When PdAuIn4 (space group P4/mmm) is calculated with PET-OMat-S (machine-learned potential), the bulk elastic modulus is 56 GPa.
When LaSc2Ga3 (space group P4/mmm) is calculated with PET-OMAD-S (machine-learned potential), the bulk elastic modulus is 71 GPa.
We ran r²SCAN on AuAgIn4 (space group P4/mmm) and found that its bulk elastic modulus is 61 GPa.
We ran EAM (force field) on Pt2CoNiCu2Al4 (space group Cm) and found that its bulk elastic modulus is 111 GPa.
We ran optB88-vdW on CaLiScIn (space group F-43m) and found that its bulk elastic modulus is 42 GPa.
When PbGe9 (space group R3m) is calculated with MACE-MPA-0 (machine-learned potential), the bulk elastic modulus is 63 GPa.
We ran SevenNet-l3i5 (machine-learned potential) on Li2MgTiSe4 (space group I-4) and found that its bulk elastic modulus is 29 GPa.
When La2Rh4Zn5In (space group Cmmm) is calculated with GGA-PBEsol, the bulk elastic modulus is 120 GPa.